* Si-terminated bare CoSi2(111) surface (outermost trilayer Si-Co-Si), surface Co atom (bonded to 7 Si, and to S of the adsorbate; 0.4 Å below the adsorbate-free surface's top heavy atom) beside reacted SF4 (split into FS (on Co and Si) and 3 × F (on Si)), coverage 0.91 per nm²: r2SCAN ΔSCF on r2SCAN+rVV10 geometries (remark: its lab check passed, but had no case like this; its calibration, in a metal, may not carry over; other products may be lower) cobalt 2p3/2 electron binding energy below the Fermi level after calibration against a single experimental peak 778.69 eV
* uncovered (0001) face of cobalt, surface Co atom (bonded to 9 Co, and to 2 F of the adsorbate; 0.1 Å above the adsorbate-free surface's top heavy atom) beside reacted F2 (split into 2 × F (on Co)), coverage 1.19 per nm²: r2SCAN ΔSCF on r2SCAN+rVV10 geometries (remark: its lab check passed, but had no case like this; its calibration, in a metal, may not carry over; other products may be lower; about the mean of a spin-split line) cobalt 2p3/2 electron binding energy below the Fermi level after calibration against a single experimental peak 778.36 eV